Computed values

r2SCAN+rVV10 run on TiRb2I4Br2 in C2/m finished: calculated minimum direct band gap = 1.20 eV, calculated band gap including spin-orbit coupling = 1.04 eV
r2SCAN meta-GGA run on lithium metatantalate in Cmcm finished: formation energy per atom = -2.90 eV atom⁻¹; vs expt.: LiTaO3 (hexagonal, R3c): formation enthalpy -1419.2 kJ/mol (298 K)
r2SCAN+rVV10 run on Ba3Sc2Bi4 in C2/m finished: formation energy per atom = -0.99 eV atom⁻¹
r2SCAN meta-GGA run on In2YCa in Fm-3m finished: plasma frequency = 4.94 eV, √⟨v_F²⟩ = 7.42 ×10⁵ m/s, ρλ = 15.5 ×10⁻¹⁶ Ω m²
r2SCAN meta-GGA run on PdBiCa2O6 in P21/c (remark: metallic, and in good metals electrons carry most of the heat) finished: Pugh's ductility index (B/G) = 2.41, vl = 5.95 km s⁻¹, transverse sound velocity = 3.07 km s⁻¹, average speed of sound = 3.44 km s⁻¹, Debye temperature (ΘD) = 438 K, glass limit of κ_lat = 1.2 W m⁻¹ K⁻¹
r2SCAN meta-GGA run on Ti2PdN in Cmcm finished: titanium 3d density of states at the Fermi energy per eV per titanium atom = 0.71, palladium 4d density of states at the Fermi energy per eV per palladium atom = 0.18, nitrogen 2p density of states at the Fermi energy per eV per nitrogen atom = 0.040
r2SCAN meta-GGA run on hexagonal rubidium hexafluorogermanate in P63mc finished: number of electrons in occupied 2p states per F atom = 5.6, occupied F 2p band center relative to the valence band maximum = -1.22 eV
r2SCAN meta-GGA run on Ag3PtLa2 in Pmm2 finished: volume-normalized absorption cross section of a small nanosphere in water (400–700 nm) = 25 μm²/μm³, volume-normalized absorption cross section of a small nanosphere in water (700–1350 nm) = 5.9 μm²/μm³